Calculated properties

r²SCAN run on an O vacancy with added N near the interface of amorphous La2O3 on amorphous SiO2, 0.5 Å into the amorphous La2O3 from interface 1 (remark: one site in one model; a metastable level in HSE06; the same calculation in HSE06 missed its lab check) finished: transition level above valence band of amorphous La2O3 (+1/0) = 1.49 eV, transition level above valence band of amorphous La2O3 (0/-1) = 1.03 eV
r2SCAN+rVV10 on r2SCAN geometries run on an extra Mo atom in amorphous WO3, charge +6, mean over cells (remark: not checked against measurements; a learned potential made the glass; a saddle is unconfirmed; a lower path may be missing; the glass settles at the lowest site, which raises the barrier) finished: barrier to migrate 10 Å from its lowest site = 3.29 eV
r²SCAN run on amorphous In-Ga oxide (In:Ga = 2:1), Ga atom (bonded to 5 O; 2.90 Å from the defect) at an O vacancy (charge +2; the missing O was bonded to 2 In and 1 Ga; nearest metals Ga at 2.0 Å, In at 2.3 Å, In at 2.6 Å, Ga at 2.9 Å and Ga at 3.7 Å) (remark: such values missed their lab check; a learned potential made the glass) finished: quadrupole coupling C_Q of ⁷¹Ga = 10.5 MHz, field-gradient asymmetry η = 0.87
PBEsol (partly with r2SCAN force constants) + T-matrix and Boltzmann transport run on α-Al2O3 (space group R-3c), V on Al's site, charge +2, no free-carrier scattering, 1e20 defects/cm³ (remark: the same calculation in r2SCAN missed its lab check on dopants that give free carriers; the defect's scattering is probably a little low) finished: mean phonon-defect scattering rate from the force-constant change alone (2 THz) = 0.46 ns⁻¹, mean phonon-defect scattering rate from the force-constant change alone (3 THz) = 2.6 ns⁻¹, mean phonon-defect scattering rate from the force-constant change alone (4 THz) = 10 ns⁻¹, mean phonon-defect scattering rate from the force-constant change alone (6 THz) = 110 ns⁻¹, mean phonon-defect scattering rate from the force-constant change alone (8 THz) = 130 ns⁻¹, mean phonon-defect scattering rate from the force-constant change alone (12 THz) = 140 ns⁻¹